Computed values

According to r2SCAN+rVV10, NbAtCl$_3$ (Immm) has an electron mass (along c) of 1.9 m_e, an electron mass (along b) of 4.2 m_e and an electron mass (along a) of 5.7 m_e.
At the r2SCAN+rVV10 level, C$_{14}$H$_{18}$CdO$_{12}$S$_2$ (P-1) shows an electron mass (at 14° from b) of 1.2 m_e, an electron mass (at 16° from the normal to the ab plane) of 5.2 m_e and an electron mass (at 13° from the normal to the bc plane) of 8.8 m_e.
At the r2SCAN+U level, SnW$_3$(PO$_4$)$_6$ (P1) shows an electron mass (at 24° from b) of 9.1 m_e, an electron mass (at 11° from c) of 15 m_e and an electron mass (at 11° from the normal to the bc plane) of 19 m_e.
At the r2SCAN+rVV10 level, CsKS$_3$ (Cmc2$_1$) shows an electron mass (along a) of 0.41 m_e, an electron mass (along c) of 0.78 m_e and an electron mass (along b) of 3.5 m_e.
At the r2SCAN level, strontium tellurite (P2$_1$/c) shows an electron mass (at 4° from the normal to the ab plane) of 0.83 m_e, an electron mass (at 4° from a) of 1.1 m_e and an electron mass (along b) of 5.1 m_e.
At the r2SCAN+rVV10 level, CaBi$_3$O$_4$Br$_3$ (I4mm) shows an electron mass (in the ab plane) of 0.24 m_e and an electron mass (along c) of 1.7 m_e.
At the r2SCAN+U level, RaCr(AsO4)2 (C2/m) shows an electron mass (along a) of 1.7 m_e and an electron mass (along b) of 4.1 m_e.
At the r2SCAN level, KLiCu$_2$Se$_2$ (P-3m1) shows an electron mass (in the ab plane) of 0.12 m_e and an electron mass (along c) of 0.36 m_e.
According to r2SCAN+rVV10, Cd$_5$Se$_4$S (P3m1) has an electron mass (in the ab plane) of 0.12 m_e and an electron mass (along c) of 0.11 m_e.
According to r2SCAN+U, Na3CoF7 (Cm) has an electron mass (at 18° from the normal to the bc plane) of 8.3 m_e and an electron mass (along b) of 40 m_e.
At the r2SCAN+rVV10 level, NaYMgCl$_6$ (P-31c) shows an electron mass (in the ab plane) of 2.0 m_e and an electron mass (along c) of 23 m_e.
According to r2SCAN, cesium hexafluoroscandate (P4/mnc) has an electron mass (in the ab plane) of 0.46 m_e and an electron mass (along c) of 0.55 m_e.
At the r2SCAN+rVV10 level, Rb3Tb3TeS8 (R-3m) shows an electron mass (in the ab plane) of 0.39 m_e and an electron mass (along c) of 1.4 m_e.
At the r2SCAN+rVV10 level, (NH$_4$)$_2$Cu(PO$_3$F)$_2$·2H$_2$O (C2/m) shows an electron mass (along b) of 8.4 m_e.
According to r2SCAN+U+rVV10, CsWCl6 (C2/c) has an electron mass (along a) of 2.6 m_e and an electron mass (along b) of 4.8 m_e.
At the r2SCAN+rVV10 level, Na$_3$GaAs$_2$ (Ibam) shows an electron mass (along a) of 0.53 m_e, an electron mass (along c) of 0.60 m_e and an electron mass (along b) of 0.61 m_e.
At the r2SCAN+U level, InCrF$_4$ (C2/c) shows an electron mass (along c) of 1.2 m_e and an electron mass (along b) of 1.3 m_e.
At the r2SCAN level, K$_2$SiTe$_3$O$_{12}$ (R-3m) shows an electron mass (in the ab plane) of 0.37 m_e and an electron mass (along c) of 0.31 m_e.
According to r2SCAN, BaRhNbO6 (C2) has an electron mass (along c) of 9.3 m_e.
According to r2SCAN, Rb$_2$ZnH$_4$ (Pnma) has an electron mass (along b) of 0.47 m_e, an electron mass (along a) of 0.54 m_e and an electron mass (along c) of 1.1 m_e.
At the r2SCAN+rVV10 level, Tl3BiI4Br2 (C2) shows an electron mass (along b) of 0.49 m_e, an electron mass (at 4° from [101]) of 0.63 m_e and an electron mass (at 6° from [10−1]) of 1.0 m_e.
According to r2SCAN+U, Pb2CoPoO6 (P-1) has an electron mass (at 6° from [011]) of 0.91 m_e, an electron mass (at 13° from [110]) of 1.5 m_e and an electron mass (at 12° from [101]) of 2.8 m_e.
According to r2SCAN, BaYF$_5$ (C2/c) has an electron mass (at 17° from [10−1]) of 1.6 m_e, an electron mass (along [101]) of 3.5 m_e and an electron mass (along b) of 10 m_e.
According to r2SCAN+rVV10, CsZnAuS$_2$ (Cmme) has an electron mass (along a) of 0.43 m_e, an electron mass (along b) of 0.51 m_e and an electron mass (along c) of 0.53 m_e.